crystal & space group & case & functional & result \\
\hline
TaWSe$_{4}$ & P-6m2, #187 & ε$_{biaxial}$ = +0.5%, strain plane (0001) & LDA & density of states within about 0.4 eV of the Fermi level 0.367 states/eV per atom \\
Fe3Co & P4/mmm & Pd substituting for Co, 25% Pd & GGA-PBE & density of states within about 0.4 eV of the Fermi level 0.653 states/eV per atom; spin polarisation near the Fermi level -33.55 %; net spin moment of the cell 37.29 μB; largest spin moment on one atom 2.751 μB \\